* Rb2NaInI2Cl2 [P2/m]: r2SCAN+SOC (remark: doubtful) hole mass (harmonic mean over directions) 1.685 m_e
* Cu2SbAsS8 [C2]: r2SCAN+D3(BJ) hole mass (harmonic mean over directions) 1.683 m_e
* Li2CdI4 [I-42m]: r2SCAN hole mass (harmonic mean over directions) 0.977 m_e
* ordered In0.2Al0.8As0.6Sb0.4 [Imm2]: r2SCAN hole mass (harmonic mean over directions) 0.217 m_e, shear modulus (Hill average) 35.71 GPa, Young's modulus (Hill average) 90.19 GPa, Poisson's ratio (Hill average) 0.263, Vickers hardness (empirical estimate) 5.392 GPa